DFT results

optB88-vdW predicts that PbSn4Se5S (#12) (remark: doubtful: it includes the strain energy of another functional's geometry) has a mixing enthalpy with respect to C2/m Sn5Se5S and C2/m Pb5Se5S of -11.04 meV per atom.
optB88-vdW predicts that SnPb4Se5S (C2/m) (remark: doubtful: it includes the strain energy of another functional's geometry) has a mixing enthalpy with respect to C2/m Sn5Se5S and C2/m Pb5Se5S of 2.550 meV per atom.
PBEsol gives Pb3Sn2Se5S (#12) (remark: doubtful: the cell and its end members may not have kept one structure) a mixing enthalpy with respect to C2/m Sn5Se5S and C2/m Pb5Se5S of -24.02 meV per atom.